DFT results

Formula	Space group	System	Functional	Remark	Result
tetragonal Nb2TiMoC4	I-4m2	-	HISS	-	density of electronic states g(E) within roughly 0.2 eV on either side of the Fermi level 0.307 states/eV per atom
MgIr2O6	P42/mnm	-	DFT-r2SCAN	-	E_form -1.34 eV per atom
tetragonal YIr2P2 (100)	P4/nmm	t_film = 6.1 Å	r²SCAN+D3(BJ)-ATM	-	electron work function 4.21 eV
trigonal SiBiTe3	P-31m	-	TASK	-	hole conductivity effective mass (directional harmonic mean) 0.907 m_e
rhombohedral In2Al6As3Sb5	R3m	Ge-for-Sb substitution (site 5 of 5), 1 out of 15	DFT-r2SCAN	-	computed width of the largest electronic gap close to E_F 0.501 eV; computed gap between the highest occupied and lowest unoccupied levels 0.000 eV
trigonal FeCo20Pd9	P31m	-	r²SCAN+rVV10	-	density of electronic states g(E) within roughly 0.4 eV on either side of the Fermi level 0.840 states/eV per atom; spin polarisation of the electronic states near the Fermi level -68.19 %; largest local spin magnetic moment μ_spin 3.208 Bohr magnetons
Hf4FeZn	P4/mmm	-	GAM	doubtful: a missing or small moment may come from starting with too little spin, or none	density of electronic states g(E) within roughly 0.4 eV on either side of the Fermi level 0.887 states/eV per atom
tetragonal Mg2ZrRh (110)	P4mm	t_film = 9.2 Å	DFT-PBEsol	-	density of electronic states g(E) within roughly 0.2 eV on either side of the Fermi level 0.781 states/eV per atom